- monoclinic BiCd2AlO6 in P21/c, monoclinic: r2SCAN+rVV10 net magnetization 0.00 μB/atom
- Sc9Te2 in Cmc21: r2SCAN+rVV10 elongation of the Wulff shape 1.03, flatness of the Wulff construction 1.16, largest {hkl} Wulff area fraction 23 %, ⟨γ⟩_Wulff 1.27 J m-2, ΔEf (5 nm particle) -0.283 eV per atom, equilibrium morphology sphericity 0.95
- Sr7ZnAl12O24Se2 in R3m, (11-20) surface: DFT (r2SCAN) ionization potential (IP) 4.32 eV
- monoclinic NiGeO2 in P21/c, monoclinic: r2SCAN+U density 5.01 g/cm^3, energy above the lowest-energy combination of other phases 283 meV atom⁻¹
- cubic pyrochlore Cd2Nb2O7(211): r2SCAN+rVV10 (remark: may be polar) E_surf 1.49 J m-2
- Th2S3-type Ti2O3 in Pnma: GW (G0W0 from r2SCAN) calculated energy band gap 0.55 eV [observed: Ti2O3 (corundum, R-3c): band gap = 0.2 eV (298 K)]
- Hf3TiN4 in R-3m, dilute Rh solute: DFT (r2SCAN) ΔH_sol(Rh) 1.83 eV, rhodium solution energy E_sol at saturation 2.34 eV, ΔV per Rh atom 3.2 Å³
- monoclinic Sb2AsTe2 in C2/m, monoclinic: r2SCAN+D4 net magnetization 0.00 μB/atom
- tetragonal PdCu5Ga2(111) in P-4m2, tetragonal: DFT (r2SCAN) E_surf 1.45 J m-2
- orthorhombic Ge2SiO6(110) in Ibam, orthorhombic: DFT (r2SCAN) E_surf 0.96 J m-2
- triclinic LiMg5In4 in P-1, triclinic, H interstitial defect: DFT (r2SCAN) binding energy Eb of one inserted H atom -0.21 eV, relaxation volume Ω_rel of an interstitial hydrogen atom 4.0 Å³, Δμ_tot of the cell upon incorporation of a single H atom 0.00 Bohr magnetons
- orthorhombic Sc3Ge7 in Cmmm, orthorhombic: r2SCAN+rVV10 V/N 17.9 A^3/atom